Computed values

## gaseous Pd(Me-amd)2, Me-amd: N,N'-dimethylacetamidinato
PBE0-D3(BJ) results
Pd-L bond length (L bound through N): 2.036 Å
IAO partial charge of the central Pd atom: 0.66 e
q_Bader(Pd), central atom: 0.73 e